First-principles data

When Ge1 K2 Mg1 S4 (#121) is calculated with PBEsol (remark: without LO-TO splitting), the ω_max(Γ) is 392 cm-1.
When half-Heusler niobium iron antimonide ((001) in-plane biaxial strain of -2%) is calculated with PBEsol (remark: without LO-TO splitting), the ω_max(Γ) is 286 cm-1.
When ordered Zr0.5Ti0.5Te2 (#10) is calculated with HSE06+D3(BJ) (remark: without LO-TO splitting), the ω_max(Γ) is 285 cm-1.
When OsTlOCl4 (C2/m) is calculated with rVV10 (remark: without LO-TO splitting), the ω_max(Γ) is 734 cm-1.
When Eu2Pd3 (Immm) is calculated with r2SCAN (remark: without LO-TO splitting), the ω_max(Γ) is 188 cm-1.
When BSi2As (I-42d) (+1% biaxial strain in the (100) plane) is calculated with LDA (remark: without LO-TO splitting), the ω_max(Γ) is 741 cm-1.
When Ag1 Br1 Cl3 Ga1 (#1) (uniaxial strain ∥ [100]: +2%, transverse dimensions constant) is calculated with PBEsol (remark: without LO-TO splitting), the ω_max(Γ) is 352 cm-1.
We ran PET-OMat-S (machine-learned potential) on In1 Pt1 Rh1 Ti1 (#119) (remark: without LO-TO splitting) and found that its ω_max(Γ) is 230 cm-1.